## β-Si3N4(0001) with 6.0 NH2 and 6.0 NH per nm², surface N atom (bonded to 2 H and Si, and to Hf of the adsorbate; donating an H bond to N; level with the adsorbate-free surface's top heavy atom) beside intact adsorbed Hf(OMe)4, coverage 0.67 per nm²
r2SCAN on r2SCAN+rVV10 geometries results
Bader charge on N in the ground state: -1.66 e
final-state Bader charge of N, including the core-hole charge: -1.47 e